Computed values

| Crystal | Symmetry | observed | Theory | Formation energy [eV per atom] |
|---|---|---|---|---|
| FeTi₂O₄ | C2/c | - | r2SCAN+U | -2.7 |
| RbNi₄O₈ | C2/m | - | r2SCAN+rVV10 | -1.2 |
| BeMnAl₂O₆ | Pmn2₁ | - | r2SCAN+U | -2.8 |
| CuFeCl₄ | Cmcm | - | r2SCAN+U+rVV10 | -0.9 |
| Y2Se3 | Fddd | - | DFT-PBE | -1.9 |
| HgZnF₄ | I4₁/a | - | r2SCAN+rVV10 | -2.1 |
| Mn₂SiO₄ | Pmn2₁ | Mn2SiO4 (tephroite, Pnma): formation enthalpy = -413.5 kcal/mol, or -2.562 eV/atom (298 K) | DFT (r2SCAN) | -2.4 |
| FeO₂H | Pnnm | FeO2H (goethite, Pnma): formation enthalpy = -558.98 kJ/mol (298 K) | DFT-PBE | -1.1 |